Simulation summary

| crystal | system | method | remark | H 1s character of the excess-electron orbital in the relaxed anion [%] | N 2s character of the excess-electron orbital in the relaxed anion [%] | Hf 5d character of the excess-electron orbital in the relaxed anion [%] | fraction of the relaxed anion's excess-electron orbital outside the occupied free-atom shells [%] | rms radius of the added electron's orbital at the anion equilibrium geometry [Å] |
|---|---|---|---|---|---|---|---|---|
| gaseous HfCl(NH3) | name: amminechlorohafnium | ωB97M-V//ωB97X-D3(BJ) | a ground state's spin is unsure; more diffuse functions might bind the anion more | 13 | 6 | 6 | 74 | 3.8 |